tetragonal NbPd2Al intermetallic in P4/mmm, tetragonal by DFT-LDA → incompressibility 209 GPa
tetragonal ZrZnAl2 intermetallic in P4/mmm, tetragonal by PET-OMAD-S (machine-learned potential) → heat of formation -0.5 eV per atom
Heusler GdPd2In, biaxial ε_∥ = +2%, (001) plane by WC → N(E) within ~0.2 eV of E_F 0.594 states/eV per atom, avg. Fermi velocity v_F 5.876 10⁵ m/s, spin polarisation near the Fermi level -2.22 %, largest local spin magnetic moment μ_spin 6.987 μB
orthorhombic Mg3V2O8 (magnesium vanadium oxide) in Cmce, orthorhombic, +1.2% uniaxial strain parallel to [001] by DFT (PBEsol) → calculated minimum vertical band gap 3.362 eV; vs observed: unstrained Mg3V2O8 (Cmce): optical gap = 3.85 eV (fundamental absorption boundary, optical absorption)
Ag3TeF in R3 by DFT (PBEsol) (remark: doubtful) → static dielectric constant 17
orthorhombic Ga4As3Sb in Amm2, orthorhombic by PET-MAD-S 1.6 (machine-learned potential) → heat of formation -0.4 eV per atom
rhombohedral HgZn4SSe4 in R3m, rhombohedral, biaxial ε_∥ = -1%, (10-10) plane by MACE-MPA-0 (machine-learned potential) (remark: without LO-TO splitting) → highest phonon wavenumber at q = 0 (without LO–TO splitting) 302 cm^-1
tetragonal RbK2H2F in I4/mmm, tetragonal, biaxial ε_∥ = +1.5%, (001) plane by r2SCAN meta-GGA → strain energy E_s 1.424 meV per atom, average in-plane stress (σ_xx + σ_yy)/2 (tensile > 0) 0.654 GPa